Formula & Case & Functional & Remark & Result \\
\hline
the reaction TaCp(CO)2* → TaCp(CO)* + CO* on Al-terminated Al3Ta(110) & - & rev-vdW-DF2 & this method puts whole depositions too far uphill & reaction energy (each species adsorbed separately) 0.16 eV \\
gas-phase dissociative electron attachment e⁻ + Ti(NH2)(NMe2)2 → Ti(NMe2)2⁻ + NH2 & - & B2GP-PLYP-D3(BJ)//ωB97X-D3(BJ) & not checked against measurements; spin-contaminated & thermochemical threshold energy at 0 K 3.96 eV \\
organosilicate glass (SiCOH) in porous form (methyl:Si = 2:3, cell formula Si₂₇C₁₈O₄₅H₅₄) & reaction Si-O + H2O → Si-OH + H-O of one molecule with one Si-O bond, one representative site, d(Si–O) = 1.62 Å, ∠Si–O–Si = 141°, attacked Si bound to 3 O + 1 C, leaving O to 2 Si & r2SCAN+rVV10 & this method missed its lab check on reaction energies; the glass is a bond-switching model & reaction energy (from the free gas and the empty glass, negative if favourable) 0.15 eV \\
La/Ta-substituted TiO₂ with the α-PbO₂ crystal structure (1 Ti-site La and 1 Ti-site Ta per 8 f.u.) & lowest-energy configuration found, zero stress, space group C2 & r2SCAN+rVV10 & not checked against measurements; the α-PbO2-type cell is partly reconstructed; the α-PbO2-type cell's phonons weren't tested & shortest lattice constant 4.641 Å; middle lattice constant 5.037 Å; longest lattice constant 5.499 Å; volume per formula unit 32.07 Å³; largest displacement from an ideal site 0.81 Å \\
rutile-phase TiO₂ & (111) layer locked in plane to the WO₂ lattice, C2/c space group, parent rutile cell with b ≥ a & PBEsol on r2SCAN+rVV10 geometries & this method missed its lab check & optical permittivity along a 6.30; optical permittivity along b 6.30; optical permittivity along c 8.12 \\
gaseous MoCp(NH2) & name: amido(cyclopentadienyl)molybdenum & ωB97X-D3(BJ) & - & zero-point energy 2.942 eV \\
bare W(110) & reaction Mo(C6H6)2 → C12H11Mo* + H* (by C-H scission), 1.13 nm² cell, gas at 10 Pa & transition-state theory on optB88-vdW//r2SCAN+rVV10 & r2SCAN+rVV10 missed its lab check on sticking probabilities; crowded by its periodic images; the adsorbed molecule has a nearly broken bond & Arrhenius activation energy of the reaction from the adsorbed state (250 °C) 1.14 eV; log10 of the rate constant of the reaction from the adsorbed state in s⁻¹ (250 °C) 3.8 \\
bare (100)-oriented silicon surface with asymmetric dimers in a primitive (2×2) pattern & surface Si atom (bonded to 3 Si, and to O of the adsorbate; 0.3 Å below the adsorbate-free surface's top heavy atom; one of 2 alike) beside reacted H2O2 (split into 2 × OH (on Si)), surface coverage 0.85 nm⁻² & r2SCAN ΔSCF on r2SCAN+rVV10 geometries & other products may be lower & core-level Si 2p3/2 binding energy (from the vacuum level of the adsorbate-free surface, calibrated to one measured line) 104.93 eV; core-level Si 2p3/2 binding-energy shift (relative to the substrate's own line) 0.69 eV; initial-state part of the Si 2p3/2 shift (relative to the substrate's own line) 0.30 eV; final-state (screening) part of the Si 2p3/2 shift (relative to the substrate's own line) 0.39 eV \\